Computed values

Task: estimate the r2SCAN result for HfIrSn (space group P-62c, no. 190).
Answer: elastic shear modulus 81 GPa and Young's modulus 210 GPa

Q: What does r2SCAN give for Zn₂Pt₂SnO₈ (space group Pnnm, no. 58)?
A: The elastic shear modulus is 62 GPa and the Young's modulus is 167 GPa.

Task: estimate the r2SCAN result for KSbS₂ (space group C2/c, no. 15).
Answer: elastic shear modulus 9.3 GPa and Young's modulus 23.9 GPa

Task: estimate the PBEsol result for Li5Sc2Ti6C3 (space group R-3m).
Answer: elastic shear modulus 25 GPa and Young's modulus 65 GPa

Q: What does r2SCAN+U give for AgCu₃O₂ (space group Cmce, no. 64)?
A: The elastic shear modulus is 4 GPa and the Young's modulus is 13 GPa.

Q: What does r2SCAN give for Pd₇Ge (space group Fm-3m, no. 225)?
A: The elastic shear modulus is 40 GPa and the Young's modulus is 112 GPa.

Q: What does r2SCAN give for CsRbHfWO3(BO3)2 (space group Pna21)?
A: The elastic shear modulus is 67 GPa and the Young's modulus is 174 GPa.

Q: What does r2SCAN give for OsAs2P2 (space group P21/c)?
A: The elastic shear modulus is 106 GPa and the Young's modulus is 259 GPa.

Q: What does r2SCAN give for LiVRuSi (space group F-43m)?
A: The elastic shear modulus is 102 GPa and the Young's modulus is 260 GPa.

Q: What does r2SCAN give for imiterite (Ag₂HgS₂)?
A: The elastic shear modulus is 13 GPa and the Young's modulus is 37 GPa.

Q: What does r2SCAN give for Co2GaGe2 (space group P-3m1)?
A: The elastic shear modulus is 65 GPa and the Young's modulus is 171 GPa.

Task: estimate the r2SCAN+rVV10 result for germanium(IV) sulfate (space group C2/c, no. 15).
Answer: elastic shear modulus 13 GPa and Young's modulus 31 GPa